We ran r2SCAN+rVV10 on a surface O atom (bonded to 3 Hf, and to W of the adsorbate; 1.2 Å below the adsorbate-free surface's top heavy atom) beside reacted W(NtBu)2(NMe2)2 (turned into C12H31N4OW (with OH from the slab, on Hf and O)) on OH-terminated m-HfO2(-111) (terminal OH: 2.3 nm⁻², bridging OH: 2.3 nm⁻²) (areal coverage of 0.57 per square nanometer) (remark: other products may be lower) and found that its shortest bond length O-Hf is 2.17 Å, its longest bond length O-Hf is 2.23 Å and its bond length O-W (to the adsorbate) is 2.23 Å.